First-principles data

r2SCAN+rVV10 run on α-cristobalite SiO2(101) surface with 4.9 single silanol groups per nm², band of the Hf-O stretch of O bonded to B and Hf (one mode per cell) at the reacting site after the step B-O-H* + HfCl4 → B-O-HfCl3* + HCl (earlier: BCl3 binds at O-H and loses Cl as HCl, then H2O replaces the grafted group's Cl with OH, releasing HCl (twice)), 1.6 nm² cell (remark: the product may have lower forms; less sure, as it couples to atoms that were held) finished: fraction of the band's vibrational character from the assigned motion = 51 %